DFT results

Cs4Na2BiAs (cesium sodium bismuth arsenide) in P-6m2; r2SCAN+rVV10 shifted to the HSE06 gap; theoretical absorption threshold measured from the band-gap energy: 0.38 eV; E_onset (direct absorption, α = 10/μm): 1.72 eV; α_direct at λ = 589 nm: 35 per μm; ideal PCE at 0.5 μm absorber thickness (direct transitions only): 18.2 %
aluminum sulfide in Fddd; r²SCAN; average Bader charge of Al: 2.37 e; average Bader charge of S: -1.58 e
Y2ON in C2/c; r²SCAN; yttrium 4d density of states at the Fermi energy per eV per yttrium atom: 0.38; oxygen 2p density of states at the Fermi energy per eV per oxygen atom: 0.046; nitrogen 2p density of states at the Fermi energy per eV per nitrogen atom: 0.051
manganese aluminum in P4/nmm; r²SCAN; average Bader charge of Mn: -0.36 e; average Bader charge of Al: 0.36 e
Pd4SbAs in Cmc2_1; r²SCAN; Fermi-level DOS including spin-orbit effects: 0.27 per eV per atom
Y2HfFe9 in R-3m; r²SCAN; Y magnetic moment: -0.48 μB; Hf magnetic moment: -0.64 μB
K3ZnB5O10 in P21/c; r²SCAN; O 2p PDOS per atom integrated over occupied states: 5.0; centroid of the occupied O 2p PDOS (E_VBM = 0): -2.74 eV
HfTiZn in I4mm; r²SCAN; shortest Ti–Zn bond length: 2.74 angstrom; shortest Hf–Zn bond length: 2.91 angstrom
CsNpOsO6 in Imma; r²SCAN; electron effective mass: 2.50 mₑ
Ba-Mg-Sn compound Ba2Mg3Sn4 in C2/m; r²SCAN; Ba 5p PDOS per atom integrated over occupied states: 6.0; band center ε_5p − E_F of occupied Ba states: -14.31 eV; Sn 5s PDOS per atom integrated over occupied states: 1.6; band center ε_5s − E_F of occupied Sn states: -7.66 eV; Sn 5p PDOS per atom integrated over occupied states: 3.8; band center ε_5p − E_F of occupied Sn states: -2.43 eV
Ba-Ca compound Ba2Ca in R-3m; r²SCAN; E_form: 0.01 eV per atom
Rb2LiNp2S6 (rubidium lithium neptunium sulfide) in C2/m; r2SCAN+rVV10 shifted to the HSE06 gap; principal index of refraction at λ = 589 nm with vibration direction 16° from c: 2.36; real part of the refractive index at 589 nm with the electric field 24° off the b axis: 2.49; 589 nm refractive index along an indicatrix axis inclined at 20° to a: 2.74